Computed values

With r²SCAN, we obtain for the (10-10) surface of MgNi3 in P63/mmc (8.9 Å film) a mean nearest-neighbour distance of 2.421 angstrom, a film thickness t from the outermost nuclear positions of 7.862 angstrom and a minimum nearest-neighbour distance of 2.294 angstrom.
With HSE, we obtain for the (010) surface of KTl2Br3 in Immm (6.5 Å film) a mean nearest-neighbour distance of 3.152 angstrom, a film thickness t from the outermost nuclear positions of 3.404 angstrom and a minimum nearest-neighbour distance of 3.124 angstrom.
With HSE, we obtain for a BeCdSn2As4(1 0 0) slab in I-4 (t_film = 11.6 Å) a mean nearest-neighbour distance of 2.417 angstrom, a film thickness t from the outermost nuclear positions of 11.67 angstrom and a minimum nearest-neighbour distance of 2.244 angstrom.
With HSE, we obtain for a KAgC2(1 1 0) slab in P4/mmm (t_film = 12.0 Å) a mean nearest-neighbour distance of 1.898 angstrom, a film thickness t from the outermost nuclear positions of 9.205 angstrom and a minimum nearest-neighbour distance of 1.236 angstrom.
With GGA-PBEsol, we obtain for a Mn2ZnO6(11-20) slab in P-31m (t_film = 9.6 Å) a mean nearest-neighbour distance of 1.788 angstrom, a film thickness t from the outermost nuclear positions of 8.805 angstrom and a minimum nearest-neighbour distance of 1.644 angstrom.
With HSE, we obtain for the (11-20) surface of ZnCN2 (zinc carbodiimide) in R-3m (t_film = 9.7 Å) a mean nearest-neighbour distance of 1.438 angstrom, a film thickness t from the outermost nuclear positions of 8.320 angstrom and a minimum nearest-neighbour distance of 1.220 angstrom.
Calculations on the (010) surface of Zr2FeSi2 in C2/m (5.8 Å film) with r²SCAN yield a mean nearest-neighbour distance of 2.488 angstrom, a film thickness t from the outermost nuclear positions of 4.191 angstrom and a minimum nearest-neighbour distance of 2.342 angstrom.
Calculations on the (11-20) surface of TiRu3Al2 in P-3m1 (8.5 Å film) with r²SCAN yield a mean nearest-neighbour distance of 2.568 angstrom, a film thickness t from the outermost nuclear positions of 6.380 angstrom and a minimum nearest-neighbour distance of 2.534 angstrom.
Calculations on an Ir4Pt5(1 0 0) slab in I4/mmm (t_film = 4.1 Å) with r²SCAN yield a mean nearest-neighbour distance of 2.626 angstrom, a film thickness t from the outermost nuclear positions of 2.703 angstrom and a minimum nearest-neighbour distance of 2.470 angstrom.
Calculations on the (001) surface of LuNiAl2 in Cmcm (13.5 Å film) with r²SCAN yield a mean nearest-neighbour distance of 2.493 angstrom, a film thickness t from the outermost nuclear positions of 12.66 angstrom and a minimum nearest-neighbour distance of 2.387 angstrom.
Calculations on a (100) thin film of Ca2Au2Zn (≈11-Å-thick layer with the outermost Ca substituted by Y, indices in the ordered crystal's lattice basis) with GGA-PBEsol yield a mean nearest-neighbour distance of 2.738 angstrom, a thickness excluding van der Waals radii of 9.927 angstrom and a distance from a substituted site to the nearest host atom in the film of 2.840 angstrom.
Calculations on the (001) surface of RbBeI3 in C2/m (6.0 Å film) with HSE yield a mean nearest-neighbour distance of 2.655 angstrom, a film thickness t from the outermost nuclear positions of 3.075 angstrom and a minimum nearest-neighbour distance of 2.370 angstrom.